formula	space group	case	method	middle principal value of the elastic dipole tensor [eV]	highest principal value of the elastic dipole tensor [eV]
Ru	P63/mmc	W on Ru's site, 96-site supercell	r²SCAN	4.7	6.0